According to PET-MAD (a learned potential), a (20-21) GB in Ru with interstitial C at site 2 and S substituting for Ru at the compressed site has a segregation energy normalised per defect of -0.669 eV and a GB expansion eGB of 0.844 Å.
According to r2SCAN (VASP, on a learned potential's structure, mesh ang: 32), a Σ3(112) rhodium grain boundary with boron segregated to interstitial site 1 has a segregation energy normalised per defect of -0.895 eV and a specific grain-boundary energy of 0.146 J/m².
According to PET-MAD (a learned potential), a Σ27(552) grain boundary in Mo, second form, with C in hole 1 and C in hole 2 has a segregation energy normalised per defect of -1.53 eV, a specific grain-boundary energy of 0.749 J/m² and a GB expansion eGB of 0.352 Å.
According to PET-MAD (a learned potential), Ru (10-13) GB with C_i (site 1) + O_i (site 3) has a segregation energy normalised per defect of -0.73 eV, a specific grain-boundary energy of -0.426 J/m² and a GB expansion eGB of 0.578 Å.